{"formula": "Ta2Ni3", "sg": "P4/nmm", "xc": "r²SCAN", "elastic stiffness constant C11 [GPa]": 308, "elastic stiffness constant C12 [GPa]": 217, "elastic stiffness constant C13 [GPa]": 164, "elastic stiffness constant C33 [GPa]": 384, "elastic stiffness constant C44 [GPa]": 97.5, "elastic stiffness constant C66 [GPa]": 139}
{"formula": "Zn2(O2)F4", "sg": "C2/m", "xc": "r2SCAN+rVV10", "elastic stiffness constant C11 [GPa]": 14.9, "elastic stiffness constant C12 [GPa]": 5.9, "elastic stiffness constant C13 [GPa]": 8.5, "elastic stiffness constant C22 [GPa]": 88.6, "elastic stiffness constant C23 [GPa]": 32.7, "elastic stiffness constant C33 [GPa]": 81.2}
{"formula": "TaIr4Al3", "sg": "P4/mmm", "xc": "r²SCAN", "elastic stiffness constant C11 [GPa]": 483, "elastic stiffness constant C12 [GPa]": 144, "elastic stiffness constant C13 [GPa]": 178, "elastic stiffness constant C33 [GPa]": 428, "elastic stiffness constant C44 [GPa]": 158, "elastic stiffness constant C66 [GPa]": 132}
{"formula": "SrAgScSe2S", "sg": "Cmcm", "xc": "r²SCAN", "elastic stiffness constant C11 [GPa]": 112, "elastic stiffness constant C12 [GPa]": 33.7, "elastic stiffness constant C13 [GPa]": 35.8, "elastic stiffness constant C22 [GPa]": 91.1, "elastic stiffness constant C23 [GPa]": 33.5, "elastic stiffness constant C33 [GPa]": 102}
{"formula": "HfCu2Zn10", "sg": "Fmmm", "xc": "r²SCAN", "elastic stiffness constant C44 [GPa]": 91.7, "elastic stiffness constant C55 [GPa]": 63.1, "elastic stiffness constant C66 [GPa]": 67.2}
{"formula": "MgHfN2", "sg": "Pnma", "xc": "r²SCAN", "elastic stiffness constant C11 [GPa]": 228, "elastic stiffness constant C12 [GPa]": 93.9, "elastic stiffness constant C13 [GPa]": 147, "elastic stiffness constant C22 [GPa]": 385, "elastic stiffness constant C23 [GPa]": 100, "elastic stiffness constant C33 [GPa]": 218}
{"formula": "Ta5VC6", "sg": "C2/m", "xc": "r²SCAN", "elastic stiffness constant C46 [GPa]": 40.6}
{"formula": "Gd5Sn3", "sg": "P6_3/mcm", "xc": "r²SCAN", "elastic stiffness constant C11 [GPa]": 122, "elastic stiffness constant C12 [GPa]": 45.9, "elastic stiffness constant C13 [GPa]": 28.3, "elastic stiffness constant C33 [GPa]": 98.0, "elastic stiffness constant C44 [GPa]": 36.2}
{"formula": "C11H12ClFN2O2", "sg": "P-1", "xc": "r2SCAN+rVV10", "elastic stiffness constant C11 [GPa]": 19.0, "elastic stiffness constant C12 [GPa]": 3.9, "elastic stiffness constant C13 [GPa]": 7.8, "elastic stiffness constant C22 [GPa]": 49.9, "elastic stiffness constant C23 [GPa]": 8.5, "elastic stiffness constant C33 [GPa]": 27.7}
{"formula": "Ni3TeO8", "sg": "P2", "xc": "r2SCAN+U", "elastic stiffness constant C44 [GPa]": 85.9, "elastic stiffness constant C55 [GPa]": 77.3, "elastic stiffness constant C66 [GPa]": 101, "elastic stiffness constant C15 [GPa]": -19.4, "elastic stiffness constant C25 [GPa]": -6.7, "elastic stiffness constant C35 [GPa]": 1.1}
{"formula": "La3BiO3", "sg": "C2/m", "xc": "r²SCAN", "elastic stiffness constant C11 [GPa]": 118, "elastic stiffness constant C12 [GPa]": 67.0, "elastic stiffness constant C13 [GPa]": 52.8, "elastic stiffness constant C22 [GPa]": 159, "elastic stiffness constant C23 [GPa]": 67.9, "elastic stiffness constant C33 [GPa]": 113}
{"formula": "LaYRhCu", "sg": "Amm2", "xc": "r²SCAN", "elastic stiffness constant C44 [GPa]": 22.5, "elastic stiffness constant C55 [GPa]": 30.3, "elastic stiffness constant C66 [GPa]": 23.0}
{"formula": "La4SnGe", "sg": "P21/m", "xc": "r²SCAN", "elastic stiffness constant C44 [GPa]": 28.9, "elastic stiffness constant C55 [GPa]": 17.2, "elastic stiffness constant C66 [GPa]": 15.1, "elastic stiffness constant C15 [GPa]": 5.4, "elastic stiffness constant C25 [GPa]": 1.5, "elastic stiffness constant C35 [GPa]": -3.7}
{"formula": "YTiSi2O7", "sg": "C2", "xc": "r2SCAN+U", "elastic stiffness constant C11 [GPa]": 334, "elastic stiffness constant C12 [GPa]": 105, "elastic stiffness constant C13 [GPa]": 125, "elastic stiffness constant C22 [GPa]": 205, "elastic stiffness constant C23 [GPa]": 123, "elastic stiffness constant C33 [GPa]": 218}
{"formula": "K3Ni2O4", "sg": "P2_1/m", "xc": "r2SCAN+U", "elastic stiffness constant C46 [GPa]": 8.6}
{"formula": "SrAg2Au4", "sg": "I4/mmm", "xc": "r²SCAN", "elastic stiffness constant C11 [GPa]": 129, "elastic stiffness constant C12 [GPa]": 83.5, "elastic stiffness constant C13 [GPa]": 64.4, "elastic stiffness constant C33 [GPa]": 164, "elastic stiffness constant C44 [GPa]": 17.4, "elastic stiffness constant C66 [GPa]": 27.1}
{"formula": "Zr2PS2", "sg": "R-3m", "xc": "r2SCAN+rVV10", "elastic stiffness constant C11 [GPa]": 166, "elastic stiffness constant C12 [GPa]": 42.9, "elastic stiffness constant C13 [GPa]": 16.7, "elastic stiffness constant C33 [GPa]": 56.8, "elastic stiffness constant C44 [GPa]": 14.7, "elastic stiffness constant C14 [GPa]": -5.5}
{"formula": "inverse Heusler Fe2MnGa", "xc": "r²SCAN", "elastic stiffness constant C11 [GPa]": 183, "elastic stiffness constant C12 [GPa]": 139, "elastic stiffness constant C44 [GPa]": 118}
{"formula": "HoRhGe2", "sg": "Immm", "xc": "r²SCAN", "elastic stiffness constant C11 [GPa]": 202, "elastic stiffness constant C12 [GPa]": 58.1, "elastic stiffness constant C13 [GPa]": 104, "elastic stiffness constant C22 [GPa]": 253, "elastic stiffness constant C23 [GPa]": 83.1, "elastic stiffness constant C33 [GPa]": 183}
{"formula": "brannerite-type ZnV2O6", "sg": "C2/m", "xc": "r²SCAN", "elastic stiffness constant C11 [GPa]": 138, "elastic stiffness constant C12 [GPa]": 83.1, "elastic stiffness constant C13 [GPa]": 30.1, "elastic stiffness constant C22 [GPa]": 231, "elastic stiffness constant C23 [GPa]": 79.4, "elastic stiffness constant C33 [GPa]": 86.7}
{"formula": "Ti2NiPtSn2", "sg": "Pm", "xc": "r²SCAN", "elastic stiffness constant C46 [GPa]": 4.2}
{"formula": "Ba4IrAg", "sg": "C2/c", "xc": "r²SCAN", "elastic stiffness constant C46 [GPa]": -0.5}
{"formula": "SrYGa3", "sg": "Cmcm", "xc": "r²SCAN", "elastic stiffness constant C11 [GPa]": 92.8, "elastic stiffness constant C12 [GPa]": 28.5, "elastic stiffness constant C13 [GPa]": 33.0, "elastic stiffness constant C22 [GPa]": 125, "elastic stiffness constant C23 [GPa]": 39.7, "elastic stiffness constant C33 [GPa]": 109}
{"formula": "PbTiO3", "sg": "C2/m", "xc": "r2SCAN+rVV10", "remark": "elastically unstable", "elastic stiffness constant C11 [GPa]": 130, "elastic stiffness constant C12 [GPa]": 82.2, "elastic stiffness constant C13 [GPa]": 60.2, "elastic stiffness constant C22 [GPa]": 137, "elastic stiffness constant C23 [GPa]": 65.9, "elastic stiffness constant C33 [GPa]": 85.4}